r2SCAN meta-GGA predicts that La2NbIr4Ge3 in P-4m2 has a cell volume per atom of 19 Å3/atom. HSE06 hybrid DFT predicts that MnTi3Te6 in R-3 has a calculated band-gap energy of 0.0 eV.